DFT (r2SCAN) run on ScAl in Pm-3m, point defect Cd(Sc) (remark: not checked against measurements) finished: dissolution energy of Cd with elemental bulk Cd and Sc as reference states = 1.30 eV
PBEsol on rescaled r2SCAN geometries run on Ni₂Al₃ in P-3m1, bound I–vacancy pair, with the vacancy on the Ni site,, 4 Ni and 5 Al around I, one Al hop giving V_Al + Al_Ni, vacancy E_f included, I uptake from HI with H₂ evolution, removed Ni relative to its elemental phase (remark: not checked against measurements) finished: heat of solution without zero-point correction = 4.67 eV, ΔE_sol (with r2SCAN ZPE correction) = 4.69 eV
DFT (r2SCAN) run on TiTaN₂ in I4₁/amd, bound H–vacancy pair, with the vacancy on the N site,, H at N vacancy, 3 Ti and 3 Ta neighbours, vacancy formation included, H₂ gas and elemental N references (remark: not checked against measurements; the real crystal is probably full of vacancies, unlike this ideal one) finished: heat of solution without zero-point correction = 1.37 eV, ZPE-corrected solution energy = 1.42 eV
RPBE on r2SCAN geometries run on TiSi₂ in Cmcm, point defect Sc(Si), lowest of the nonequivalent sites, elemental-reference or zero-vacancy-energy bounds for the rich limits, equilibrium with other compounds disregarded (remark: not checked against measurements) finished: solution energy of Sc under Ti-rich conditions, relative to bulk Sc = -0.03 eV, solution energy of Sc under Si-rich conditions, relative to bulk Sc = 0.66 eV
RPBE on rescaled r2SCAN geometries run on WN in Pm-3m, interstitial B, most stable site, B next to 6 W, B taken from B2H6 with release of H2 (remark: not checked against measurements) finished: heat of solution without zero-point correction = -0.04 eV, ΔE_sol (with r2SCAN ZPE correction) = -0.33 eV
optB86b-vdW on r2SCAN geometries run on Re in P6₃/mmc, point defect Ir(Re) (remark: not checked against measurements) finished: solution energy of Ir relative to bulk Ir = -0.78 eV
r2SCAN+rVV10 on r2SCAN geometries run on single Co impurity in organosilicate low-k glass (SiCOH) with one methyl group for each three Si, net charge +1, Fermi energy at midgap, cell average over ground-state sites (remark: not checked against measurements; the glass is a bond-switching model) finished: solution energy referenced to bulk Co = 2.69 eV, solution energy relative to a free Co atom = -2.20 eV
DFT (r2SCAN) run on RhSi in Pnma, Ag on Si's site, rich limits set by the pure elements or spontaneous vacancies, ignoring other compounds (remark: not checked against measurements) finished: solution energy of Ag under Rh-rich conditions, relative to bulk Ag = 1.78 eV, solution energy of Ag under Si-rich conditions, relative to bulk Ag = 3.48 eV